Crystal, Space group, Theory, Calculated band-gap energy [eV]
PbHgS, Cmme, r²SCAN+rVV10, 0.00